Q: What does PBEsol give for F5 Ga2 Pd1 (P4/mmm)?
A: The D(E) averaged from about 0.2 eV below to about 0.2 eV above E$_F$ is 0.070 states/eV per atom.

Q: What does r2SCAN give for O6 Pt2 Sr1 (P$\bar{3}$1m)?
A: The heat of formation is -1.2 eV atom⁻¹.

Q: What does SCAN+rVV10 give for K6AsBi (P-6m2) (+1% biaxial strain in the (10-10) plane, other dimensions held)?
A: The E$_{strained}$ − E$_{unstrained}$ is 0.718 meV atom⁻¹ and the average in-plane normal stress (+ tensile, − compressive) is 0.312 GPa.

Task: estimate the LDA result for Ga1 Pt6 Ta1 (P4/mmm).
Answer: D(E) averaged from about 0.2 eV below to about 0.2 eV above E$_F$ 0.212 states/eV per atom

Task: estimate the HSE06+D3 result for Mo1 Se6 W2 (P$\bar{6}$m2) (+1.5% biaxial strain in (0001), no Poisson relaxation).
Answer: calculated E$_g$ 1.4 eV

Q: What does rVV10 give for C$_2$H$_7$ClN$_4$O$_5$ (P2$_1$/c) (under 2 GPa) (remark: without LO-TO splitting)?
A: The highest Γ-point phonon frequency is 3524 cm^-1.

Task: estimate the MACE-MPA-0 (machine-learned potential) result for Co2 In1 Y1 (P6$_3$/mmc).
Answer: C$_{44}$ 41.56 GPa, ν$_H$ 0.309, polycrystalline longitudinal sound velocity 4.412 km/s, transverse elastic wave velocity in the polycrystal 2.319 km/s and Debye characteristic temperature from elastic data 295.2 K

Q: What does r2SCAN give for Hf1 O4 Ti1 (Pm)?
A: The transverse elastic wave velocity in the polycrystal is 3.430 km/s and the Debye characteristic temperature from elastic data is 526.0 K.

Task: estimate the r2SCAN result for In3 O6 Sb1 (P2$_1$/m).
Answer: volume per atom 13 Å^3/atom

Q: What does Stillinger-Weber (force field) give for Hg4SSeTe2 (Ama2)?
A: The Hill shear modulus is 16.55 GPa, the aggregate Young's modulus Y (VRH) is 44.62 GPa, the max. Γ phonon freq. (computed cell) is 326.2 cm^-1, the relative energy vs. I$\bar{4}$2m ordering is -1.129 meV atom⁻¹, the ν$_H$ is 0.348 and the polycrystalline longitudinal sound velocity is 2.961 km/s.

Task: estimate the PBEsol result for B2 Ce2 Ir1 Rh5 (I4/mmm).
Answer: net magnetization 0.0 μB per atom

Q: What does PBEsol give for Hf1 Mg1 O6 Sc2 (R$\bar{3}$)?
A: The C$_{13}$ is 44.69 GPa, the C$_{33}$ is 143.8 GPa, the C$_{44}$ is 44.10 GPa, the ν$_H$ is 0.254, the polycrystalline longitudinal sound velocity is 6.434 km/s and the transverse elastic wave velocity in the polycrystal is 3.696 km/s.